PdZn₇ (Fm3̄m, No. 225), lithium on the palladium site, 1 in 4 / DFT (LDA) / mean density of states in a window of roughly ±0.4 eV centred on E_F: 0.284 states/eV per atom
PdAgCu4Sn2 (Pm), neutral Cu vacancy (site 3 of 4), 32-atom cell, from the pure elements / DFT-HSE06 (remark: doubtful: it includes the strain energy of another functional's geometry) / formation energy E_f: 0.45 eV
Ba₃Rh₄Sn₄ (I4̄2m, No. 121), gallium on the tin site, 1 in 12 / DFT-r2SCAN / mean density of states in a window of roughly ±0.4 eV centred on E_F: 0.548 states/eV per atom
Ti₂PdCu₂ (110) surface (P4/nmm, No. 129), 6.7 Å film / DFT-r2SCAN / electron work function: 4.45 eV